Computed values

## triclinic CuS₂C₂O₆F₆ (space group P-1), -1.5% [010] uniaxial strain
HLE16 results
magnetic moment per atom: 0.06 μB/atom